Calculated properties

KCuCl2 [I-42d, no. 122] was studied in HSE06+BSE, where its electron–hole binding energy of the lowest direct excitonic state equals 0.696 eV and its lowest dipole-allowed exciton energy equals 2.358 eV.